DFT results

At the r2SCAN+rVV10 level, the etch step (*N)3SiF + H(g) → (*N)2SiF• + *NH (H• breaking the Si-N back bond, from the N side) on amorphous Si3N4 with 4.3 F and 4.3 NH per nm² (at a site with one Si that starts bonded to F at 1.58, N at 1.73, N at 1.77 and N at 1.80 Å, whose 1.73 Å bond breaks, 1.16 nm² cell) (remark: its edge-sharing tetrahedra may be unusually reactive; one patch of a glass that a learned potential made; one site of one small amorphous model; other bonds change too; the surface is metastable, as it has a lower form) shows an interatomic distance between the newly bonded N and H atoms in the product of 1.02 Å.